r2SCAN gives Zr3In (space group P63/mmc) (remark: without LO-TO splitting) a top optical phonon of 204 cm⁻¹.